Calculated properties

| Formula | Space group | Functional | Result |
|---|---|---|---|
| TlIrCl6 | R-3m | r2SCAN shifted to the HSE06 gap with spin–orbit coupling | n⊥c (λ = 589 nm) 1.93; refractive index at 589 nm for light polarized along c 1.94 |
| Ag1 Al4 Ca1 | No. 12 | DFT-r2SCAN | density of states at the Fermi energy 0.37 per eV per atom |
| TiTaMn4 | F-43m | DFT-r2SCAN | magnetic moment per atom 0.00 Bohr magnetons per atom |
| As1 Cu3 Te4 | No. 121 | r2SCAN+rVV10 | calculated Eg (with SOC) 0.00 eV |
| Cl6 Mn2 Na1 | No. 12 | DFT-HSE06 | calculated Eg 0.46 eV |
| Au4 Ge1 Mg2 Zn1 | No. 166 | DFT-r2SCAN | Au 5d contribution to N(EF) in states per eV per Au atom 0.062; Zn 3d contribution to N(EF) in states per eV per Zn atom 0.007; Ge 4s contribution to N(EF) in states per eV per Ge atom 0.084; Ge 4p contribution to N(EF) in states per eV per Ge atom 0.43 |
| Pb2V5O12 | P2/c | r2SCAN+U | modulus of rigidity (G) 39.0 GPa; modulus of elasticity 96.3 GPa; Poisson's ratio ν 0.24; ρ_calc 5.66 g/cm³; bulk modulus B 41.7 GPa; universal elastic anisotropy index 3.1 |
| Al1 Cu1 Pt2 Sr1 | No. 119 | DFT-r2SCAN | imaginary part of the interband dielectric function at 0.5 eV 79; imaginary part of the interband dielectric function at 0.75 eV 32; imaginary part of the interband dielectric function at 1 eV 18; imaginary part of the interband dielectric function at 1.25 eV 15; imaginary part of the interband dielectric function at 1.5 eV 13; imaginary part of the interband dielectric function at 2 eV 15 |
| Br4 Co1 Cs1 Rb1 | No. 11 | r2SCAN+U+rVV10 | cell volume per atom 35.2 Å3/atom |
| CsDyZnS3 | Cmcm | r2SCAN+rVV10 | abs(CQ) for Zn 13.8 MHz; position of the highest-frequency peak in the zinc NQR spectrum 4.15 MHz |
| Bi2 Ir3 S2 | No. 12 | DFT-r2SCAN | ΔEf -0.17 eV/atom |
| C1 N1 Ta4 | No. 12 | DFT-r2SCAN | bulk modulus 281 GPa |
| Ti5Ga2Al | I4/mmm | DFT-r2SCAN | calculated Eg 0.00 eV |
| Ba2 Pt3 Sn4 Zn1 | No. 115 | DFT-r2SCAN | electronic density of states N(EF) with SO coupling 0.45 per eV per atom |
| Hg2 Na2 O6 Po1 | No. 12 | DFT-r2SCAN | electron effective mass mn* (density of states) 0.91 m₀; conduction-band effective DOS at 300 K 2.2e+19 per cm³; energy separation between the two lowest conduction bands 2.56 eV; hole effective mass mh* 4.2 m₀; mh* (DOS) 10 m₀; valence-band effective DOS at 300 K 8.4e+20 per cm³ |
| Ga1 Hf1 Ru1 | No. 189 | DFT-r2SCAN | Bader partial charge averaged over Hf sites 1.63 e; Bader partial charge averaged over Ru sites -1.06 e; Bader partial charge averaged over Ga sites -0.58 e |